crystal & space group & system & method & average volume per atom [Å^3/atom] \\
\hline
As$_4$Se$_5$ & P2$_1$/m & pressure: 1.5 GPa & r2SCAN+D3(BJ) & 25.8 \\
Rb$_2$KPdCl$_2$F$_4$ & I4/m & - & DFT-PBEsol & 21.9 \\